DFT results

Task: estimate the r²SCAN+rVV10 result for a surface O atom (bonded to Si, and to Zn of the adsorbate; 0.4 Å below the adsorbate-free surface's top heavy atom; one of 2 alike) beside the adsorbed product of the step O-H* + O-Zn(OH)* → (O)2Zn* + H2O (earlier: ZnMe2 binds at O-H and loses Me as CH4, then H2O replaces the grafted group's Me with OH, releasing CH4) on a-SiO<sub>2</sub> (4.1 OH/nm²) (adsorbed at a surface density of 0.69 × 10¹⁴ per cm²) (remark: one small patch, and a learned potential made the glass; the surface is metastable, as it has a lower form; the product may have lower forms).
Answer: bond length O-Si 1.60 Å and bond length O-Zn (to the adsorbate) 1.82 Å